crystal  space group  functional  reflection dip wavelength λ_dip [nm]  R at the reflectance dip [%]
Ba2Cd3In  Cm, #8  DFT (r2SCAN)  500  47
ScFe6Sn6  P6/mmm  DFT (r2SCAN)  500  47
Sr4PdCu3  Pmm2, #25  DFT (r2SCAN)  400  40
Mn5Si  P4/mmm, #123  DFT (r2SCAN)  390  45
SrRuAgP  P4/nmm, #129  DFT (r2SCAN)  390  33
Lu3Cu4Ge4  Immm  DFT (r2SCAN)  520  44
BaSrMg2Ge2  P4mm, #99  DFT (r2SCAN)  410  45
La2ScPd3Ge4  P-4m2, #115  DFT (r2SCAN)  560  46
YCu2Al  Fm-3m, #225  DFT (r2SCAN)  560  44
Ba2IrPtGe  P4/nmm  DFT (r2SCAN)  480  33
MgTiRuRh  F-43m, #216  DFT (r2SCAN)  620  46
Y6Ru5Cu  Immm  DFT (r2SCAN)  410  37
Sr3Au5  Cmcm, #63  DFT (r2SCAN)  620  44
ScMo3  Immm, #71  DFT (r2SCAN)  400  55
Ba2Au6GaSi2  R-3m, #166  DFT (r2SCAN)  400  35
Sr2Ga3Al  Fmmm  DFT (r2SCAN)  520  30